1. rutile-structured TiO2 with 2 gallium substituted for titanium and 1 missing oxygen atom per 8 formula units, lowest arrangement found, (101) film clamped to the lattice of RuO2, space group P1, the ideal rutile cell's axes: DFT (PBEsol) (remark: not checked against measurements; for one orientation of the dopants; the film keeps a shear from its dopants' order; undoped rutile TiO2 comes out much too soft; includes local shifts around the defects) polarization P from ionic displacements and formal charges 11.5 μC/cm2
2. perovskite BaTiO3 with 1 Bi for Ba and 1 K for Ba in 8 formula units, lowest arrangement found, stress-free, space group P4mm, pseudocubic axes a ≤ b ≤ c: DFT (LDA) (remark: not checked against measurements; functionals give different space groups; the cell is polar, so this may be a frozen ferroelectric's response; includes local shifts around the defects) polarization P from ionic displacements and formal charges 28.8 μC/cm2
3. Ce-substituted perovskite CaTiO3 (1 Ce on Ti sites per 8 formula units), stress-free, space group P1, pseudocubic axes a ≤ b ≤ c: DFT (PBEsol) (remark: not checked against measurements; the cell is polar, so this may be a frozen ferroelectric's response; includes local shifts around the defects) polarization P from ionic displacements and formal charges 14.2 μC/cm2
4. defective SrZrO3 in the perovskite structure with 1 Sr vacancy and 1 Zr-site W per 8 f.u., lowest arrangement found, stress-free, space group P1, pseudocubic axes a ≤ b ≤ c: DFT (LDA) (remark: not checked against measurements; the cell is polar, so this may be a frozen ferroelectric's response; includes local shifts around the defects) polarization P from ionic displacements and formal charges 7.3 μC/cm2
5. rutile-structured TiO2 with 2 scandium substituted for titanium and 1 missing oxygen atom per 8 formula units, lowest arrangement found, (110) film clamped to the lattice of IrO2, space group Imm2, the ideal rutile cell's axes a ≤ b: DFT (PBEsol) (remark: not checked against measurements; for one orientation of the dopants; the film keeps a shear from its dopants' order; undoped rutile TiO2 comes out much too soft; includes local shifts around the defects) polarization P from ionic displacements and formal charges 12.5 μC/cm2
6. anatase-phase TiO2 with 1 Sc substituted for Ti and 1 Li inserted interstitially in a cell of 16 formula units, lowest arrangement found, stress-free, space group Pmm2, the ideal anatase cell's axes a ≤ b: r²SCAN+rVV10 (remark: not checked against measurements; the cell is polar, so this may be a frozen ferroelectric's response; includes local shifts around the defects) polarization P from ionic displacements and formal charges 1.0 μC/cm2
7. (Na, F) co-substituted perovskite CaTiO3 (1 Na on Ca sites and 1 F on O sites per 8 formula units), lowest arrangement found, stress-free, space group Pm, pseudocubic axes a ≤ b ≤ c: DFT (PBEsol) (remark: not checked against measurements; the perovskite cell's tilts and polarity may come from its cation order; the cell is polar, so this may be a frozen ferroelectric's response; includes local shifts around the defects) polarization P from ionic displacements and formal charges 14.1 μC/cm2
8. perovskite-type BaZrO3 with 2 N and 1 vacancy, both on the O sublattice, per 8 formula units, lowest arrangement found, stress-free, space group P1, pseudocubic axes a ≤ b ≤ c: DFT (LDA) (remark: not checked against measurements; functionals disagree on whether it's polar; the cell is polar, so this may be a frozen ferroelectric's response; includes local shifts around the defects) polarization P from ionic displacements and formal charges 2.4 μC/cm2
9. (Ca, Hf) co-substituted perovskite BaTiO3 (1 Ca on Ba sites and 1 Hf on Ti sites per 8 formula units), one quasi-random cell, stress-free, space group R3m, pseudocubic axes a ≤ b ≤ c: r²SCAN+rVV10 (remark: not checked against measurements; the cell is polar, so this may be a frozen ferroelectric's response; includes local shifts around the defects) polarization P from ionic displacements and formal charges 22.9 μC/cm2
10. Ruddlesden-Popper Sr5Ti4O13 in which potassium occupies 2 of the Sr sites and tantalum occupies 2 of the Ti sites in each 2-formula-unit cell, lowest arrangement found, stress-free, space group C2, the ideal Ruddlesden-Popper cell's axes a ≤ b: r²SCAN+rVV10 (remark: not checked against measurements; the cell is polar, so this may be a frozen ferroelectric's response; includes local shifts around the defects) polarization P from ionic displacements and formal charges 2.8 μC/cm2
11. perovskite-type CaTiO3 with 2 Nd and 1 vacancy, both on the Ca sublattice, per 8 formula units, lowest arrangement found, stress-free, space group Pmm2, pseudocubic axes a ≤ b ≤ c: DFT (LDA) (remark: not checked against measurements; the perovskite cell's tilts and polarity may come from its cation order; the cell is polar, so this may be a frozen ferroelectric's response; includes local shifts around the defects) polarization P from ionic displacements and formal charges 25.8 μC/cm2
12. perovskite-type KNbO3, (110) film at 0% biaxial strain, space group R3m, pseudocubic axes a ≤ b: DFT (PBEsol) (remark: not checked against measurements; the cell is polar, so this may be a frozen ferroelectric's response; one mode may be slightly unstable) polarization P from ionic displacements and formal charges 24.9 μC/cm2